Calculated properties

Ba3Si2B6O16 in P-1 was studied in DFT-r2SCAN, where its formation energy with respect to competing phases equals -22 meV atom⁻¹.
BeB2C2 in Cc was studied in DFT-HSE06, where its formation energy with respect to competing phases equals 35 meV atom⁻¹.
NaFeO3 in R-3 was studied in DFT-r2SCAN, where its formation energy with respect to competing phases equals -49 meV atom⁻¹.
Within r2SCAN+rVV10, La2HfN2Te2 in I4/mmm is found to have a formation energy with respect to competing phases of 63 meV atom⁻¹.
Within r2SCAN+U, RbNiF4 in P4/mmm is found to have a formation energy with respect to competing phases of 68 meV atom⁻¹.
Zn(OH)2 in Pmn21 was studied in r2SCAN+rVV10, where its formation energy with respect to competing phases equals 36 meV atom⁻¹.
Li2ZrV2O5 in C2/c was studied in DFT-r2SCAN, where its formation energy with respect to competing phases equals 31 meV atom⁻¹.
LiMnO2 in Cmc21 was studied in r2SCAN+U+rVV10, where its formation energy with respect to competing phases equals 50 meV atom⁻¹.
Within DFT-r2SCAN, full-Heusler Pd2MnSn is found to have a formation energy with respect to competing phases of -5 meV atom⁻¹ and a N(E_F) of 0.38 per eV per atom.
Within r2SCAN+U, Na3Mn2O5 in P-1 is found to have a formation energy with respect to competing phases of 36 meV atom⁻¹.
perovskite LiNiH3 was studied in DFT-r2SCAN, where its formation energy with respect to competing phases equals -21 meV atom⁻¹ and its N(E_F) equals 0.14 per eV per atom.
Within DFT-r2SCAN, BaZn(CO3)2 in P63/m is found to have a formation energy with respect to competing phases of 25 meV atom⁻¹.
MnPO4 in C2/c was studied in r2SCAN+U+rVV10, where its formation energy with respect to competing phases equals -41 meV atom⁻¹.
2H-BaCoO3 was studied in DFT-r2SCAN, where its formation energy with respect to competing phases equals -67 meV atom⁻¹ and its N(E_F) equals 0.50 per eV per atom.
Li2B2S5 in Fmm2 was studied in DFT-r2SCAN, where its formation energy with respect to competing phases equals 13 meV atom⁻¹.
Fe3Zn in Pm-3m was studied in DFT-r2SCAN, where its formation energy with respect to competing phases equals 25 meV atom⁻¹ and its N(E_F) equals 0.67 per eV per atom.
Ba3Cd2O3Se2 in R3m was studied in r2SCAN+rVV10, where its formation energy with respect to competing phases equals 29 meV atom⁻¹.
wurtzite-derived Mg2SbN3 in Cmc21 was studied in r2SCAN+rVV10, where its formation energy with respect to competing phases equals -32 meV atom⁻¹.
Within DFT-r2SCAN, LuMgScSe4 in Imma is found to have a formation energy with respect to competing phases of 3 meV atom⁻¹.
Li2MnS2 in I212121 was studied in DFT-r2SCAN, where its formation energy with respect to competing phases equals 28 meV atom⁻¹.
Within r2SCAN+U, BaSr2Mn3O9 in P4/mmm is found to have a formation energy with respect to competing phases of 78 meV atom⁻¹.
Within r2SCAN+rVV10, Li9Pd2O4F5 in Immm is found to have a formation energy with respect to competing phases of 16 meV atom⁻¹.
RbPdAuCl4 in P-1 was studied in DFT-r2SCAN, where its formation energy with respect to competing phases equals 37 meV atom⁻¹.
TiWMoOs in F-43m was studied in DFT-r2SCAN, where its formation energy with respect to competing phases equals 61 meV atom⁻¹.
Within DFT-PBE, YMg3 in Pm-3m is found to have a formation energy with respect to competing phases of 16 meV atom⁻¹.
YH2Cl in P21/m was studied in r2SCAN+rVV10, where its formation energy with respect to competing phases equals 57 meV atom⁻¹.
LuV2Ga4 in I4/mmm was studied in DFT-r2SCAN, where its formation energy with respect to competing phases equals -53 meV atom⁻¹ and its N(E_F) equals 0.43 per eV per atom.
Tl2MgS2 in P-3m1 was studied in r2SCAN+rVV10, where its formation energy with respect to competing phases equals 31 meV atom⁻¹.
Within DFT-r2SCAN, Ca3Zn5Ge in Imm2 is found to have a formation energy with respect to competing phases of 30 meV atom⁻¹ and a N(E_F) of 0.48 per eV per atom.
K4Cu4AlF15 in Pm was studied in DFT-r2SCAN, where its formation energy with respect to competing phases equals 21 meV atom⁻¹.
MnCr2O6 in P-1 was studied in r2SCAN+U, where its formation energy with respect to competing phases equals 35 meV atom⁻¹.
Within r2SCAN+rVV10, CsPS3 in C2221 is found to have a formation energy with respect to competing phases of 19 meV atom⁻¹.